## SnCrO2 in #194, spins parallel
MS0 results
net moment: 0.75 μB per atom

## CuNi5 in #187
r²SCAN results
net moment: 0.57 μB per atom